Simulation summary

ωB97M-V/SMD//B3LYP-D4 with 12 explicit outer waters and a learned potential's vibrations run on aqueous conversion of [Cu(C3H6NO2)(H2O)] (linear, singlet, ligand bound by 1 amine N) to [Cu(C3H6NO2)(H2O)3] (tetrahedral, singlet, ligand bound by 1 amine N), balanced by liquid water; ligand, in any protonation state: β-alaninate (remark: not checked against measurements; unsure by about 10 kJ/mol) finished: standard Gibbs energy change at 25 °C = 13.0 kJ mol⁻¹
LC-ωPBE-D3(BJ)/SMD//B3LYP-D4 with no outer waters run on aqueous conversion of [Pb(NH3)3(H2O)2]²⁺ (roughly square pyramidal, singlet) to [Pb(NH3)3(H2O)]²⁺ (seesaw, singlet), balanced by liquid water (remark: not checked against measurements) finished: standard Gibbs energy change at 25 °C = -7.2 kJ mol⁻¹
PBE0-D3(BJ)/SMD//B3LYP-D4 with no outer waters run on the aqueous conversion of [Al(C5H8NO4)(OH)(H2O)4]⁺ (octahedral, singlet, ligand bound by 1 carboxyl O, protonated at amine N) to [Al(C5H7NO4)(H2O)3]⁺ (octahedral, singlet, ligand bound by 1 amine N and 2 carboxyl O), balanced by liquid water; ligand, in any protonation state: L-glutamate (remark: not checked against measurements) finished: standard Gibbs energy change at 25 °C = -10.3 kJ mol⁻¹
ωB97M-V/SMD//B3LYP-D4 with no outer waters run on the aqueous conversion of [Y(SO4)(H2O)7]⁺ (square antiprismatic, singlet, ligand bound by 1 sulfuryl O) to [Y(SO4)(H2O)6]⁺ (square antiprismatic, singlet, ligand bound by 2 sulfuryl O), balanced by liquid water; ligand, in any protonation state: sulfate (remark: not checked against measurements) finished: standard Gibbs energy change at 25 °C = -1.8 kJ mol⁻¹
r²SCAN-D4/SMD//B3LYP-D4 with no outer waters run on the aqueous conversion of [TiO(HPO4)(H2O)4] (distorted octahedral, singlet, ligand bound by 1 phosphoryl O, protonated at phosphoryl O) to [Ti(HPO4)(OH)2(H2O)2] (octahedral, singlet, ligand bound by 2 phosphoryl O, protonated at phosphoryl O), balanced by liquid water; ligand, in any protonation state: phosphate (remark: not checked against measurements) finished: standard Gibbs energy change at 25 °C = -14.0 kJ mol⁻¹
PBE0-D3(BJ)/SMD//B3LYP-D4 with no outer waters run on aqueous conversion of [AsO2(HO2)2(OH)]²⁻ (trigonal bipyramidal, singlet, ligand bound by 2 O, protonated at O ×2) to [AsO(HO2)2(OH)3]²⁻ (octahedral, singlet, ligand bound by 2 O, protonated at O ×2), balanced by liquid water; ligand, in any protonation state: peroxide (remark: not checked against measurements) finished: standard Gibbs energy change at 25 °C = 24.2 kJ mol⁻¹
LC-ωPBE-D3(BJ)/SMD//B3LYP-D4 with no outer waters run on aqueous conversion of [Ga(HP2O7)(OH)(H2O)3]⁻ (octahedral, singlet, ligand bound by 2 phosphoryl O, protonated at phosphoryl O) to [Ga(H2P2O7)(OH)2(H2O)2]⁻ (octahedral, singlet, ligand bound by 2 phosphoryl O, protonated at phosphoryl O ×2), balanced by liquid water; ligand, in any protonation state: pyrophosphate (remark: not checked against measurements) finished: standard Gibbs energy change at 25 °C = 2.5 kJ mol⁻¹
LC-ωPBE-D3(BJ)/SMD//B3LYP-D4 with no outer waters run on aqueous conversion of [FeCl3(H2O)3] (distorted octahedral, sextet) to [FeCl3(H2O)] (tetrahedral, sextet), balanced by liquid water (remark: not checked against measurements) finished: standard Gibbs energy change at 25 °C = -1.1 kJ mol⁻¹
ωB97M-V/SMD//B3LYP-D4 with no outer waters run on the aqueous conversion of [VO2F2]⁻ (tetrahedral, singlet) to [VO2F2(H2O)]⁻ (trigonal bipyramidal, singlet), balanced by liquid water (remark: not checked against measurements) finished: standard Gibbs energy change at 25 °C = 26.5 kJ mol⁻¹
PBE0-D3(BJ)/SMD//B3LYP-D4 with no outer waters run on aqueous conversion of [MoO3(C2H3O2)]⁻ (tetrahedral, singlet, ligand bound by 1 carboxyl O) to [MoO2(C2H3O2)(OH)2(H2O)]⁻ (octahedral, singlet, ligand bound by 1 carboxyl O), balanced by liquid water; ligand, in any protonation state: acetate (remark: not checked against measurements) finished: standard Gibbs energy change at 25 °C = 24.5 kJ mol⁻¹
PBE0-D3(BJ)/SMD//B3LYP-D4 with no outer waters run on the aqueous conversion of [BiCl5(H2O)]²⁻ (octahedral, singlet) to [BiCl5]²⁻ (square pyramidal, singlet), balanced by liquid water (remark: not checked against measurements) finished: standard Gibbs energy change at 25 °C = -5.6 kJ mol⁻¹
PBE0-D3(BJ)/SMD//B3LYP-D4 with no outer waters run on aqueous conversion of [CoF2(H2O)4] (octahedral, quartet) to [CoF2(H2O)2] (tetrahedral, quartet), balanced by liquid water (remark: not checked against measurements) finished: standard Gibbs energy change at 25 °C = -6.1 kJ mol⁻¹